Computed values

An ordered alloy with Sn on 1 of 16 W sites in W in Im-3m (neutral W15Sn cell of symmetry Pm-3m, in tension along [100], other stresses relaxed) was studied in r²SCAN, where its strain energy (at 15% tensile strain) equals 248.8 meV/atom, its strain energy (at 17.5% tensile strain) equals 304.7 meV/atom and its strain energy (at 20% tensile strain) equals 357.1 meV/atom.